Simulation summary

Formula & Case & Functional & Remark & Result \\
\hline
reaction NH* + O* → OH* + N* on Si/Ti-terminated C54-TiSi2(131) (axes a < b < c) & - & rev-vdW-DF2 & - & d_TS(N-H), breaking bond 1.36 Å; length of the forming H-O bond in the transition state 1.21 Å; imaginary frequency of the transition state (magnitude, rigid slab) 1344 1/cm; net atomic Bader charges summed over the adsorbate in the transition state -2.61 e; zero-point energy correction to the forward activation energy -0.13 eV \\
rock salt AlN with Be on 12.5% of the cation sites and Ge on 12.5% of the cation sites & stress-free, one quasi-random Al36Be6Ge6N48 cell & HSE06 on r2SCAN+rVV10 geometries & the same calculation in r2SCAN+rVV10 missed its lab check & energy referenced to the wurtzite polymorph 428.2 meV per formula unit \\